First-principles data

Crystal & Symmetry & System & Method & Density of states within about 0.2 eV of the Fermi level [states/eV per atom] \\
\hline
D023 ZrAl3 & I4/mmm & (100) surface, 8.0 Å film & DFT-PBE & 0.514 \\
PtTe & R-3m & atomically thin sheet, 3 layers thick & r2SCAN+rVV10 & 0.462 \\